First-principles data

amorphous In-Ga-Zn-O (In:Ga:Zn = 2:2:1), Ga atom (neighbours O at 1.84, 1.88, 1.93, 2.01 and 2.11 Å; nearest metal Zn at 3.02 Å), defect-free quenched configuration #5 / LAK ΔSCF on r2SCAN geometries (remark: not checked against measurements; a learned potential made the glass) / ΔE_B(Ga 2p) with respect to the pristine-film Ga average: -0.36 eV
hydroxylated m-ZrO2(-111) surface (4.5 bridging OH/nm²), inhibitor layer of butanethiol (bound by BuSH + OH* → C4H9S* + H2O), 1.33 nm² surface unit cell / HSE06-D3(BJ)//r2SCAN+rVV10 (remark: r2SCAN+rVV10 missed its lab check on layers' densities and losses) / full-layer coverage, until sites run out or further molecules gain over 0.6 eV less than the first: 3.0 molecules per nm²
thermal ALD of RhSi on Si-terminated MnP-type RhSi(011) (axes b < a < c) from RhF6, then SiH3CH3, doses: 10 Pa for 2 s then 100 Pa for 10 s, with 5 s purges / a mean-field microkinetic model on optB88-vdW//rev-vdW-DF2 (worse than guessing on published processes) (remark: this model missed its lab check; some by-products' volatility is assumed; saturation is unsure, as dense layers rebuild the surface; self-limited growth, with solid C favoured; the amount may depend on the film's assumed reach) / net growth per cycle of rhodium at a deposition temperature of 400 °C: 11 atoms/nm² / net growth per cycle of silicon at a deposition temperature of 400 °C: 14 atoms/nm²
amorphous In-Ga-Zn oxide (In:Ga:Zn = 2:1:2), In atom (neighbours O at 2.07, 2.09, 2.14, 2.25 and 2.29 Å; nearest metal Ga at 3.02 Å; 5.42 Å from the defect) at an O vacancy (charge +1; the missing O was bonded to 2 In, 1 Ga and 1 Zn; nearest metals Ga at 1.8 Å, Zn at 1.9 Å, In at 2.7 Å, In at 2.7 Å and Zn at 3.3 Å) / HSE06 on r2SCAN geometries (remark: not checked against measurements; a learned potential made the glass; this method's Ga and In couplings were 30 to 70% too small in two measured radicals; the isotropic part lacks core polarization; this form is never the stable one in HSE06) / isotropic part of the ¹¹⁵In hyperfine tensor: 33.1 MHz / smallest-magnitude principal value of the ¹¹⁵In hyperfine tensor: 32.5 MHz / principal value of A(¹¹⁵In) with the second-largest magnitude: 33.0 MHz / principal ¹¹⁵In hyperfine coupling constant of greatest magnitude: 34.0 MHz
bare (0001)-oriented cobalt surface, surface Co atom (bonded to 9 Co, and to Cl of the adsorbate; 0.1 Å above the adsorbate-free surface's top heavy atom; one of 6 alike) beside reacted BCl3 (split into BCl (on Co) and 2 × Cl (on Co)), adsorbed at a surface density of 1.19 × 10¹⁴ per cm² / r2SCAN+rVV10 (remark: other products may be lower) / min. Co-Co bond distance: 2.41 Å / longest Co-Co bond distance: 2.55 Å / substrate–adsorbate bond distance d(Co–Cl): 2.33 Å
near-interface regular oxygen atom, a-SiO2 on a-InGaZnO4, model no. 2, 0.5 Å into the amorphous InGaZnO4 from interface 2, total charge +1, reaction: O-H → H on another O, sought towards the channel's middle / DFT-HSE06 (remark: one path at one site in one model; not checked against measurements) / forward energy barrier: 0.05 eV / reverse energy barrier: 0.15 eV / reaction energy (negative = exothermic): -0.10 eV
LuSn2Zn [P4/nmm, tetragonal], DFT-r2SCAN optimised crystal structure / LAK + Boltzmann transport with a constant mean free path (remark: the same calculation in r2SCAN missed its lab check) / Hall carrier concentration n_H at 295 K (from the magnitude of the mean R_H): 2.23 ×10²² cm⁻³ / μ_Hall/ℓ (T = 295 K, MFP ℓ in nm): 1.94 cm² V⁻¹ s⁻¹
gas-phase reaction HfCp2Cl2 → HfCp2Cl + Cl / a collision-limit estimate on PBE0-D3(BJ) with Lindemann falloff (remark: not checked against measurements) / log10 of the upper-bound first-order rate constant (s⁻¹) at 300 °C under 100 Pa of N2: -23.4